First-principles data

| compound | space group | functional | remark | result |
|---|---|---|---|---|
| Hf2GaAl3 | R-3m | r2SCAN | - | resistivity times mean free path along worst axis 44.9 ×10⁻¹⁶ Ω m² |
| Cs2Li2FeO4 | P-1 | HSE06 | - | computed least direct gap 2.53 eV |
| LaY5Te6 | C2/m | r2SCAN+rVV10 | - | states at Fermi level with spin-orbit coupling 0.55 per eV per atom |
| SrZn2Si2 | I4/mmm | r2SCAN | - | electrons per atom (filled shells, Zn 3d) 10; band centre from the Fermi level (filled shells, Zn 3d) -8.02 eV; electrons per atom (filled shells, Si 3p) 3.9; band centre from the Fermi level (filled shells, Si 3p) -3.44 eV |
| TiVInC | P-6m2 | r2SCAN | - | electrons per atom (filled shells, In 5p) 2.3; band centre from the Fermi level (filled shells, In 5p) -3.29 eV; electrons per atom (filled shells, C 2p) 3.3; band centre from the Fermi level (filled shells, C 2p) -4.07 eV |
| La3FeBi | Amm2 | r2SCAN+rVV10 | - | states at Fermi level with spin-orbit coupling 0.65 per eV per atom |
| Hg4MnTe5 | I-4 | r2SCAN+rVV10 | - | electrons per atom (filled shells, Te 5p) 4.9; band centre from the valence band top (filled shells, Te 5p) -2.36 eV |
| MgAg3Zn4 | Immm | r2SCAN | - | nearest neighbours (Ag–Zn) 2.72 Å; nearest neighbours (Zn–Zn) 2.73 Å; nearest neighbours (Mg–Ag) 2.80 Å |
| K3AcU2O9 | P-3m1 | r2SCAN | - | hole mass (in the ab plane) 1.1 m_e; hole mass (along c) 0.97 m_e |
| YTi2Ni9 | P4/mmm | r2SCAN | - | absorption of a small sphere in water (400 to 700 nm) 8.3 μm²/μm³; absorption of a small sphere in water (700 to 1350 nm) 2.0 μm²/μm³ |
| FrTlF2 | C2/m | r2SCAN | - | energy of formation -2.32 eV/atom |
| CoNi | C2 | r2SCAN | - | elastic constant (C44) 79.1 GPa; elastic constant (C55) 76.2 GPa; elastic constant (C66) 79.5 GPa; elastic constant (C15) 4.1 GPa; elastic constant (C25) 0.5 GPa; elastic constant (C35) 3.1 GPa |
| orthorhombic perovskite sodium nickel fluoride | - | r2SCAN+U | - | bulk over shear modulus 2.08; longitudinal sound speed 5.76 km/s; transverse sound speed 3.12 km/s; mean sound speed 3.48 km/s; Debye temperature 462 K; minimum lattice thermal conductivity 1.3 W/(m K) |
| Ca3LaPt4 | P4/mmm | r2SCAN | metallic, and in good metals electrons carry most of the heat | bulk over shear modulus 2.62; longitudinal sound speed 3.51 km/s; transverse sound speed 1.77 km/s; mean sound speed 1.98 km/s; Debye temperature 211 K; minimum lattice thermal conductivity 0.50 W/(m K) |
| Nb2BAs | P63/mmc | r2SCAN | - | field gradient Vzz (Nb) -1.33 ×10²¹ V/m²; field gradient's asymmetry (Nb) 0.00; quadrupole coupling size (Nb) 10.3 MHz; highest NQR line (Nb) 1.71 MHz; field gradient Vzz (B) 0.06 ×10²¹ V/m²; field gradient's asymmetry (B) 0.00 |
| BaPd2Zn3 | Cmcm | r2SCAN | - | bulk modulus 76 GPa |